{"formula": "amorphous mixed oxide of indium, gallium and zinc in the atomic proportions 1:3:6", "case": "Ga atom (bonded to 4 O; 3.29 Å from the defect) at an O vacancy (charge 0; the missing O was bonded to 1 Ga and 2 Zn; nearest metals Zn at 1.6 Å, Ga at 1.6 Å, Zn at 2.2 Å, Zn at 2.6 Å and Ga at 3.3 Å)", "xc": "DFT (r2SCAN)", "remark": "such values missed their lab check; a learned potential made the glass", "quadrupole coupling C_Q of ⁷¹Ga [MHz]": 26.1, "field-gradient asymmetry η": 0.30}
{"formula": "Ru_Si at the (131) twin boundary in C54 TiSi2", "case": "one solute atom per 0.73 nm², with a the shortest axis and c the longest", "xc": "DFT (PBEsol)", "remark": "not checked against measurements", "segregation energy from a substitutional site in bulk TiSi2 (negative if bound) (most stable site) [eV]": -1.42}
{"formula": "shorted BaTiO3 FeCAP (P4mm phase, (001) orientation) with RuO2-terminated SrRuO3(001) on both sides", "case": "17 cation planes thick, ending in BaO, at -2% biaxial strain, cubic perovskite SrRuO3 strained to fit the film, abrupt single-domain model, planes counted from the interface that the polarization points away from", "xc": "r2SCAN+rVV10", "remark": "not checked against measurements", "mean cation Bader charge in cation plane 1 [e]": 1.57, "mean cation Bader charge in cation plane 2 [e]": 2.28, "mean cation Bader charge in cation plane 3 [e]": 1.56, "mean cation Bader charge in cation plane 4 [e]": 2.29, "mean cation Bader charge in cation plane 5 [e]": 1.56, "mean cation Bader charge in cation plane 6 [e]": 2.29}
{"formula": "a-InGaZnO4 cooled at a rate of 3 × 10¹² K/s", "case": "Zn atom (bonded to 4 O at 1.93 to 2.00 Å), defect-free, quenched sample 7", "xc": "LAK on r2SCAN geometries", "remark": "such values missed their lab check; a learned potential made the glass", "quadrupole coupling C_Q of ⁶⁷Zn [MHz]": -11.8}
{"formula": "thermal ALD of Mo3Si on Si-terminated Mo3Si(110) from Mo(PF3)6, then Si2Cl6, then H2", "case": "doses: 10 Pa for 2 s then 100 Pa for 10 s then 100 Pa for 10 s, with 5 s purges", "xc": "a mean-field microkinetic model on r2SCAN+rVV10//rev-vdW-DF2 (worse than guessing on published processes)", "remark": "this model missed its lab check; no growth of Mo3Si; that may be false, as this functional puts deposition too far uphill", "net Mo growth per cycle (100 °C) [atoms/nm²]": 0.00, "net Si growth per cycle (100 °C) [atoms/nm²]": 0.00, "net Mo growth per cycle (200 °C) [atoms/nm²]": 0.00, "net Si growth per cycle (200 °C) [atoms/nm²]": 0.00, "net Mo growth per cycle (300 °C) [atoms/nm²]": 0.00, "net Si growth per cycle (300 °C) [atoms/nm²]": 0.00}
{"formula": "4H-SiC", "sg": "P6_3mc", "case": "Au at the Si position, on the hexagonal site of Si, net spin 1 μB at charge -2 and 0 μB at charge -3", "xc": "DD-r2SCAN", "transition level above valence band (-2/-3) [eV]": 2.84, "transition level below conduction band (-2/-3) [eV]": 0.66}
{"formula": "gas-phase reaction RhBr2 → RhBr + Br", "xc": "a collision-limit estimate on ωB97M(2)//PBE0-D3(BJ)", "remark": "not checked against measurements; spin-orbit coupling is treated only roughly", "log10 of an upper bound on the high-pressure rate constant in s⁻¹ (200 °C)": -11.7, "log10 of an upper bound on the high-pressure rate constant in s⁻¹ (300 °C)": -6.8, "log10 of an upper bound on the high-pressure rate constant in s⁻¹ (400 °C)": -3.3}
{"formula": "α-cristobalite SiO2(101) with 4.9 single silanols per nm²", "case": "Hf atom (in C8H23HfN4; bonded to 4 N, and to 2 O of the surface) of the adsorbed product of the step O-Hf(NEtMe)3* + Me2NNH2 → O-Hf(NEtMe)2(NHNMe2)* + HNEtMe (earlier: Hf(NEtMe)4 binds at O-H and loses NEtMe as HNEtMe), coverage 0.61 per nm²", "xc": "HSE06 ΔSCF on r2SCAN+rVV10 geometries", "remark": "not checked against measurements; the product may have lower forms; less sure for a transition metal in a compound", "core-level Hf 4f7/2 binding-energy shift (relative to Hf bonded to 4 N in gaseous Hf(NEtMe)4) [eV]": 0.67}
{"formula": "amorphous Al2O3 with 7.2 F per nm²", "case": "etch step HBr(g) → Br (on 1 Al) + H (on 1 O) (HBr splitting its H-Br bond, starting over Al and O), 1.11 nm² cell", "xc": "r2SCAN+rVV10", "remark": "one patch of a glass that a learned potential made; the surface is metastable, as it has a lower form; charges from the smooth valence density", "total Bader charge of the atoms that came from the gas (at the transition state) [e]": -0.06}
{"formula": "BSG oxide with a 4:15 B-to-Si atomic ratio (simulation cell Si30B8O72)", "case": "reaction B-O + HF → B-F + H-O of one molecule with one B-O bond, at one 1.37 Å bond picked for a low transition state, with the attacked B bonded to 3 O, and the leaving O to 1 B and 1 Si at an angle of 125° to the bond", "xc": "PBE0-D3(BJ) on r2SCAN+rVV10 geometries", "remark": "the glass is a bond-switching model; the attacked bond doesn't fully break", "calculated gap of the cell at Γ (at the transition state) [eV]": 8.25, "calculated gap of the cell at Γ (in the product) [eV]": 8.15}
{"formula": "clean Cu(111) surface", "case": "tetrakis(dimethylamido)hafnium adsorbed on a full inhibitor layer of HCOOH (bound by HCOOH → CHO2* + ½ H2; 6.7 per nm²), less one molecule per cell,, 1.48 nm² cell", "xc": "rev-vdW-DF2//r2SCAN+rVV10", "remark": "not checked against measurements; the inhibitors move aside, over an unknown barrier", "molecular adsorption energy (negative if bound) [eV]": -1.36}
{"formula": "Si3N4(0001) (β phase, NH2: 6.0 nm⁻², NH: 6.0 nm⁻²)", "case": "surface N atom (bonded to H and Si, and to Si of the adsorbate; donating an H bond to N; level with the adsorbate-free surface's top heavy atom) beside the adsorbed product of the step N-H* + N-SiH3* → (N)2SiH2* + H2 (earlier: SiH3(NiPr2) binds at N-H and loses NiPr2 as HNiPr2), coverage 0.67 per nm²", "xc": "r2SCAN on r2SCAN+rVV10 geometries", "remark": "the product may have lower forms", "Bader charge of N (ground state) [e]": -2.00, "Bader charge of N (with the core hole, counting its charge) [e]": -1.58}